Simulation summary

Calculations on a nanosheet of monoclinic W$_2$Se$_3$Te (space group C2/m, no. 12) (thickness 1 layer) with HSE06@PBE (remark: doubtful) yield an electron affinity of 3.34 eV. Calculations on a (100)-oriented Hf1 O6 Ru1 Sr2 surface (space group I4/m, no. 87) (slab thickness = 5.6 Å) with MACE-MPA-0 (machine-learned potential) yield a surface energy of 1.10 J m⁻². With rev-vdW-DF2, we obtain for a neutral S vacancy (site 4 of 4) in NbW2ReS8 (space group Pmm2) (24-atom cell, from the pure elements) a formation enthalpy of 3.45 eV. With PBE+D3(BJ), we obtain for a nanosheet of monoclinic TaSnSe$_4$ (space group P2/m, no. 10) (thickness 1 layer) a density of states within about 0.2 eV of the Fermi energy of 0.429 states/eV per atom. Calculations on tetragonal Ti$_3$CN$_2$(001) surface (space group I4/mmm, no. 139) (12.7 Å thick film) with DFT-PBEsol yield a surface energy of 1.34 J m⁻². With r2SCAN0, we obtain for Sc incorporated on the La sublattice (ScLa) in La1 O6 Ru1 Sr2 (space group R3̄, no. 148) (site fraction 1/4) (remark: not the ground state; doubtful) a theoretical largest energy gap near the Fermi level of 3.124 eV, a theoretical occupied-unoccupied gap of 3.124 eV, a net magnetic moment of the simulation cell (spin only) of 0.000 μB and a largest local magnetic moment (spin contribution) of 2.209 μB. Calculations on rhombohedral MgAl (space group R$\bar{3}$m, no. 166) with rev-vdW-DF2 yield a V/N of 20.0 A^3/atom. Calculations on the (001) surface of Ni2GeSi (space group P21) (9.1 Å film) with DFT-PBE yield a theoretical E$_{gap}$ of 0.00 eV. With MACE-MPA-0 (machine-learned potential), we obtain for the (0001) surface of Mo3InSe3 (space group P63/m) (4.5 Å film) a surface energy of 0.72 J m⁻². Calculations on a nanosheet of rhombohedral bismuth telluride (Bi$_2$Te$_3$) (space group R$\bar{3}$m, no. 166) (2L) with PBE+D3(BJ) yield an electron affinity of 4.40 eV. In the lab, Bi2Te3 (R-3m) shows an electron affinity of 5.2 eV. Calculations on tetragonal ZrTi$_4$N$_5$ (space group I4/m, no. 87) with DFT-PBEsol yield a lattice constant a of 6.772 Å, a c of 4.297 Å, a crystal density of 5.944 g cm⁻³, an average nearest-neighbour interatomic distance of 2.083 Å and a minimum nearest-neighbour distance of 2.067 Å. Calculations on orthorhombic Sc$_5$InN$_6$ (space group Cmmm, no. 65) with DFT-PBE yield a ΔE$_f$ of -1.51 eV per atom.